| Formula | Space group | Method | Density of states within about 0.4 eV of the Fermi level [states/eV per atom] |
|---|---|---|---|
| Pt₉Pd₂Sb | No. 123 | r2SCAN | 1.135 |
| La2BiO2 | I4/mmm | HSEsol | 0.142 |